Simulation summary

formula & space group & system & theory & mean initial-state E_B(Bi 4f7/2) [eV] & largest initial-state Bi 4f7/2 core-level shift between any two sites [eV] \\
\hline
Bi6Mg3Te2Br8 & P-1, no. 2 & element: Bi & r2SCAN, initial state alone & 156.78 & 0.07 \\